Simulation summary

A Mo atom occupying an Al lattice site (Mo_Al) in wurtzite aluminum nitride [P6₃mc, no. 186] (μ_tot(q = +2) = 1 μB, μ_tot(q = +1) = 2 μB) was studied in r²SCAN (remark: such barriers missed their lab check, and real ones can be far lower), where its Marcus capture barrier (hole capture at charge +1) equals 0.07 eV.
A F–H defect pair (F_O–Hᵢ) in α-quartz silica [P3₂21, no. 154] (μ_tot(q = +1) = 1 μB, μ_tot(q = 0) = 0 μB) was studied in DD-r2SCAN (remark: one charge is never the lowest (negative U); one vibration describes it poorly; such barriers missed their lab check, and real ones can be far lower), where its Marcus capture barrier (electron capture at charge +1) equals 1.29 eV and its Marcus capture barrier (hole capture at charge 0) equals 0.02 eV.
Within DD-r2SCAN, a Ni atom occupying a Mg lattice site (Ni_Mg) in periclase (magnesium oxide) (μ_tot(q = +1) = 1 μB, μ_tot(q = 0) = 2 μB) (remark: the carrier changes its orbital on the way; such barriers missed their lab check, and real ones can be far lower) is found to have a Marcus capture barrier (hole capture at charge 0) of 0.00 eV.
A Ca–H defect pair (Ca_Hf–Hᵢ) in monoclinic hafnium oxide (N↑ − N↓ equivalent to 1 μB at q = -2 and 0 μB at q = -3, higher-lying local minimum at q = -2) was studied in HISS (remark: one charge is never the lowest (negative U); the pair isn't bound at some charges; the host also self-traps holes; such barriers missed their lab check, and real ones can be far lower), where its Marcus capture barrier (hole capture at charge -3) equals 0.27 eV.